We ran PBEsol ΔSCF on r2SCAN+rVV10 geometries on an I atom (in H2ISi; bonded to Si, and to Ge of the surface) of reacted SiH2I2 (split into H2ISi (on Ge) and I (on Ge)) on bare Ge(100) in the p(2×2) buckled-dimer reconstruction (at a coverage of 0.78/nm²) (remark: not checked against measurements; other products may be lower) and found that its ΔE_B(I 3d5/2) relative to Si-bonded I in SiH₂I₂ gas is -1.41 eV.